Computed values

DFT (r2SCAN) run on MnZn in P4/mmm finished: a-axis length = 2.779 Å, lattice constant c = 3.691 Å, crystallographic density Dx = 7.006 g/cm3, average distance from each atom to its closest neighbor = 2.696 Å, mean nearest-neighbour (NN) distance of zinc for a coordination number of 12 = 2.724 Å